Compound & Symmetry & Method & Result \\
\hline
Tl$_{3}$ZnF$_{5}$ & P1, no. 1 & the RPA on the rivals' mixture (on PBEsol's orbitals) & energy above the mixture of competing phases (RPA) 41 meV/atom \\
Hg$_{2}$CrO$_{5}$ & P2$_{1}$/c, no. 14 & r2SCAN+U & formation energy per atom -1.06 eV/atom \\